According to HSE06 on r²SCAN geometries, an O atom (bonded to 1 Ga and 2 Zn at 1.86 to 1.96 Å) in amorphous InGaZnO4 of low density (5.24 g/cm³) (defect-free, quenched sample 3) (remark: such values missed their lab check; a learned potential made the glass) has a C_Q(¹⁷O) of 4.58 MHz.

At the LAK on r²SCAN geometries level, an O atom (bonded to 3 In and 1 Zn; 3.72 Å from the defect) at interstitial H (charge +1; as a hydroxyl; nearest metals Zn at 2.5 Å, In at 2.6 Å, In at 2.6 Å, Zn at 2.6 Å and Zn at 2.9 Å) in amorphous In-Zn oxide (In:Zn = 1:1) (remark: such values missed their lab check; a learned potential made the glass; includes a lasting rearrangement of the glass) shows a C_Q(¹⁷O) of 2.03 MHz.

According to r2SCAN meta-GGA, an O atom (bonded to 2 In and 1 Ga; 3.38 Å from the defect) at an O vacancy holding one H (charge +1; as H on metal; the missing O was bonded to 2 In and 1 Ga; nearest metals Ga at 1.8 Å, In at 2.6 Å, In at 2.6 Å, Ga at 2.9 Å and In at 3.6 Å) in amorphous In-Ga-O with In:Ga = 3:1 (remark: such values missed their lab check; a learned potential made the glass) has a C_Q(¹⁷O) of 5.29 MHz and a quadrupolar asymmetry parameter ηQ of 0.42.

At the LAK on r²SCAN geometries level, an O atom (bonded to 2 In and 2 Zn; 3.91 Å from the defect) at an O vacancy holding one H (charge +1; as H on metal; the missing O was bonded to 1 In, 1 Ga and 2 Zn; nearest metals Zn at 1.6 Å, In at 2.0 Å, Ga at 2.5 Å, Zn at 3.1 Å and Zn at 3.3 Å) in amorphous In-Ga-Zn oxide (In:Ga:Zn = 1:1:2) (remark: such values missed their lab check; a learned potential made the glass; includes a lasting rearrangement of the glass) shows a C_Q(¹⁷O) of -1.89 MHz.